Simulation summary

BaBe13 (P4/mbm) / DFT (r2SCAN) / magnetization M 0.00 μ_B/atom
Ra9Sn4O17 (I-4) / DFT (r2SCAN) / magnetization M 0.00 μ_B/atom